Calculated properties

| Formula | Space group | Case | Theory | Remark | Result |
|---|---|---|---|---|---|
| SrCaTi<sub>2</sub>O<sub>6</sub> | I-42m, No. 121 | neutral calcium monovacancy, supercell size: 40 atoms | PBE0+D3(BJ)-ATM | doubtful | total spin magnetic moment of the cell 2 μB |
| HfZr<sub>2</sub>CN<sub>2</sub> | P-3m1, No. 164 | - | DFT-PBEsol | - | length of lattice vector a 3.239 Å; cell parameter along the c axis 7.919 Å; ρ 9.252 g cm⁻³; mean NN distance 2.259 Å; closest atom–atom distance 2.237 Å |